Calculated properties

DFT (r2SCAN) predicts that ordered AgZnAl₀.₇₅Ga₀.₂₅Te₃ in No. 1 has a ΔE_mix vs. Cm AgZnGaTe₃ and Cm AgZnAlTe₃ of 0.141 meV atom⁻¹.

DFT (PBEsol) gives ordered AgZnAl₀.₂₅Ga₀.₇₅Te₃ in No. 1 a ΔE_mix vs. Cm AgZnGaTe₃ and Cm AgZnAlTe₃ of 0.140 meV atom⁻¹.

DFT (r2SCAN) predicts that ordered AgZnAl₀.₅Ga₀.₅Te₃ in No. 1 has a ΔE_mix vs. Cm AgZnGaTe₃ and Cm AgZnAlTe₃ of 0.239 meV atom⁻¹.